Computed values

crystal  symmetry  system  method  remark  result
Ge–H cleavage of GeF3-H by F⁻ (in water)  -  3 further explicit waters, etchant at 1 mol/L, associative path  ωB97M-V/C-PCM//B3LYP-D4  this method missed its lab check; the change with temperature is unreliable; ωB97M-V's barriers for Ge and SiGe are far above those from measured etch rates  decadic logarithm of the Eyring–Polanyi rate per bond in s⁻¹ at 80 °C with etchant at 1 mol dm⁻³ -2.2
single water molecule incorporated molecularly or as two hydroxyl groups in amorphous InGaZnO4 with a low density of 5.24 g cm⁻³  -  charge 0, as two hydroxyls, with O bonded to Ga at 1.89 Å, In at 2.20 Å, and O bonded to Zn at 2.11 Å, Zn at 2.12 Å, In at 2.28 Å  r2SCAN  a learned potential made the glass  highest defect-mode frequency in the harmonic, fixed-host approximation 3773 cm⁻¹; mean Bader charge on those oxygen atoms -1.25 e
Si(001)–SiO2 interface model 2  -  Si atom (bonded to 1 O at 1.64 Å and 3 Si at 2.36 to 2.40 Å; 2.3 Å into the Si from the interface) in a stack  HSE06 ΔSCF  atoms' shifts narrowly missed their lab check; one small model of the interface; the frozen core made Si's shifts 12% too large in test molecules  Si 2p binding energy shift relative to the average inside the Si layer 0.88 eV
freestanding rutile-type TiO2 (P42/mnm) nanosheet with (101) faces and a thickness of 6 cation layers  -  2×1 cell, with 1 NH3 taken up on each face per 50 Å² cell  r2SCAN+rVV10  not checked against measurements; sensitive to the arrangement of H  absolute difference in E_vac between the top and bottom surfaces 0.00 eV; IP − IP_bare (each from the bulk valence band edge and averaged over both faces) -1.29 eV
α-Si3N4  P31c  Ag interstitial  HSE06  a lower state may be missing; a charge may not be stable; this method missed its lab check on levels  photoluminescence linewidth at 300 K for recombination of a valence-band hole with the defect in charge state 0 0.63 eV
amorphous InGaZnO_x (In/Ga/Zn molar ratio 5/1/3)  -  Zn atom (bonded to 4 O; 3.84 Å from the defect) at an O vacancy (charge 0; the missing O was bonded to 4 In; nearest metals In at 1.8 Å, In at 2.2 Å, In at 2.3 Å, In at 2.5 Å and In at 3.7 Å)  HSE06 on r2SCAN geometries  such values missed their lab check; a learned potential made the glass  zinc-67 quadrupolar coupling C_Q 23.7 MHz
substitutional Sc on one Si site 4.5 Å below the Si-terminated CoSi2(111) surface  -  -  RPBE on rescaled rev-vdW-DF2 geometries  the same calculation in rev-vdW-DF2 missed its lab check on pure metals; the thin clean slab is slightly more stable with its upper planes slid  E_f(Sc_Si) with respect to solid Sc and Si 0.45 eV; E_segr from a like site at 6.1 Å depth to this site (negative if exothermic) 0.03 eV
CH2C(CH2)N(a) → CH2C(CH)N(a) + H(a) on the Si-terminated (10-12) face of TaSi2  -  -  r2SCAN+rVV10//rev-vdW-DF2  the same calculation in rev-vdW-DF2 missed its lab check; the surface itself rearranges  reaction barrier measured from the adsorbed reactant 1.03 eV